Computed values

With rev-vdW-DF2, we obtain for PH2 on the Al-terminated (10-11) surface of Ni2Al3 a minimum adsorbate–surface P–Al distance of 2.44 Å and a P–H bond length in the adsorbate of 1.43 Å.